crystal	space group	case	theory	remark	result	lab value
SnGe₃	P-4m2, #115	+3.38% shear strain between [110] and [001]	PET-MAD-S 1.6 (machine-learned potential)	-	strain energy 3.337 meV/atom; shearing stress (τ) 1.225 GPa	-
SrRhAl₆	P4/mmm, #123	-	r2SCAN	-	E_f -0.46 eV per atom	-
ZrV₂N	P4/nmm, #129	on the lattice of ZrTa2N	r2SCAN	-	mean distance to the closest neighbouring atom 2.323 Å; avg. 1NN shell distance (V site) 2.726 Å	-
Mg₂AsN₃	Cmc2₁, #36	-	r2SCAN0	-	calculated E_gap 5.19 eV	-
ZnSn₅	Cmmm, #65	-	PBEsol	-	mean density of states in a window of roughly ±0.2 eV centred on EF 0.522 states/eV per atom; Hill-averaged shear modulus GH 10.66 GPa; VRH-averaged elastic modulus E 30.03 GPa; Poisson's ratio (Voigt–Reuss–Hill average) 0.409; vL (polycrystal) 3.057 km/s; S-wave velocity of the polycrystalline material 1.200 km/s	-
In₃Ga₃Sb₂As₂P₂	Cm, #8	-	LDA	doubtful: it includes the strain energy of another functional's geometry	enthalpy of mixing ΔH_mix from the Cm end members In₃Ga₃Sb₂P₄ and In₃Ga₃Sb₂As₄ -2.015 meV/atom	-
HgZn₂S₂Te	Imm2, #44	-	PET-MAD-S 1.6 (machine-learned potential)	-	E_f -0.62 eV per atom	-
barium zincate (BaZnO₂)	Cmcm, #63	+1% biaxial strain in the (010) plane	PBEsol	-	strain energy 1.424 meV/atom; mean biaxial stress (tension positive) 1.672 GPa	-
BaPbW₂O₆	Fm-3m, #225	-	PBEsol	-	E_f -2.04 eV per atom	-
Ta₃MoAs₄	C2, #5	-	PBEsol	-	mean density of states in a window of roughly ±0.2 eV centred on EF 0.451 states/eV per atom	-
HgZn₂CdSSe₃	Cm, #8	-0.75% biaxial strain in the (001) plane	Stillinger-Weber (force field)	-	lowest optical-branch frequency at the BZ center (negative for an imaginary mode) 60.26 cm^-1	-
strontium titanate (SrTiO₃)	Imma, #74	-	mBEEF	-	calculated E_gap 2.34 eV	SrTiO3 (perovskite): band gap = 3.2 eV (n-type anode, band-gap light photon energy)
L10 IrMn	P4/mmm	-	vdW-DF-C09	-	calculated E_gap 0.00 eV	-
InGa3Al2P6	Pmm2	-	GFN1-xTB (tight binding)	-	lowest optical-branch frequency at the BZ center (negative for an imaginary mode) 57.93 cm^-1	-
Cd₂HgS₂Te	I-4m2, #119	-	r2SCAN	-	lowest optical-branch frequency at the BZ center (negative for an imaginary mode) 33.85 cm^-1	-
montroydite (mercuric oxide)	Pnma, #62	+2% biaxial strain in the (001) plane	PET-OMAD-S+D3(BJ) (machine-learned potential)	-	lowest optical-branch frequency at the BZ center (negative for an imaginary mode) 37.35 cm^-1	-
InGa₅P₃Sb₃	P3m1, #156	-	rVV10	-	calculated E_gap 0.00 eV	-
YGaN₂	P2/m, #10	on the lattice of ScGaN2	vdW-DF-cx	-	calculated E_gap 0.97 eV	-
RbTaF₃	Pm-3m, #221	-	r2SCAN+D3(BJ)	doubtful: the cells may be in different spin or electronic states, so their differences needn't come from the stated change	calculated E_gap 0.00 eV	-
Sc₂GaAl₂N₅	I-4m2, #119	-	PBEsol	-	hole conductivity effective mass (directional harmonic mean) 1.294 m_0; Hill-averaged shear modulus GH 61.71 GPa; VRH-averaged elastic modulus E 165.3 GPa; elastic modulus C11 307.4 GPa; elastic modulus C12 63.98 GPa	-
Hg₂CdSeTe₂	Cm, #8	-	Stillinger-Weber (force field)	without LO-TO splitting	highest-frequency Γ mode without LO–TO splitting 221 cm^-1	-
gold(I) iodide (AuI)	C2/m, #12	-	rVV10	-	lowest optical-branch frequency at the BZ center (negative for an imaginary mode) 35.48 cm^-1	-
Ge2Sn2S3Se	Cm	-	N12	-	calculated E_gap 0.35 eV	-
ZrNiSi	Imma, #74	-	PBEsol	-	atomic volume 14.1 Å^3/atom	-
barium hexafluoronickelate(IV) (BaNiF₆)	R-3m, #166	-1% uniaxial strain along [1-100]	r2SCAN	-	lowest optical-branch frequency at the BZ center (negative for an imaginary mode) -47.84 cm^-1; average ε∞ 2.896; n∞ (orientational average) 1.702	-
MgCdAg₂	Fm-3m, #225	-	PBEsol	-	λe-ph 0.278; electron mean free path at 300 K 21.61 nm	-
Ba₂NaO₃	Immm, #71	-	GAM	-	mean density of states in a window of roughly ±0.2 eV centred on EF 1.759 states/eV per atom	-
GeSbTe₃	R3m, #160	-0.8% uniaxial strain along [1-100]	r2SCAN	-	calculated E_gap 0.00 eV	-
Ca₃SeSi₂C	Cmmm, #65	-	HSE06	-	calculated E_gap 0.00 eV	-
LiAlC	F-43m	-	r2SCAN	-	electron effective mass m* 0.27 m_0	-
Ti₈PbGe₃	Imm2, #44	at 5 GPa	PBEsol	without LO-TO splitting	highest-frequency Γ mode without LO–TO splitting 330 cm^-1	-
Cd₃SnSe₄	Pm-3m, #221	-	PET-OMAD-S (machine-learned potential)	-	E_f -0.47 eV per atom	-